First-principles data

RuNb3S6 (P6322) by r²SCAN → elastic constant (C11) 228 GPa, elastic constant (C12) 67.0 GPa, elastic constant (C13) 59.2 GPa, elastic constant (C33) 194 GPa, elastic constant (C44) 91.9 GPa
C8H10N4Se2 (C2/c) by r2SCAN+rVV10 → electrons per atom (filled shells, Se 4p) 3.9, band centre from the valence band top (filled shells, Se 4p) -2.61 eV
NaScGe2O6 pyroxene by r2SCAN + SOC → valence spin splitting 0.00 meV, valence spin splitting coefficient α 0.00 eV Å, conduction spin splitting 0.00 meV, conduction spin splitting coefficient α 0.00 eV Å
Hf2ZrPd3 (Cmmm) by r²SCAN → resistivity times mean free path along worst axis 15.6 ×10⁻¹⁶ Ω m²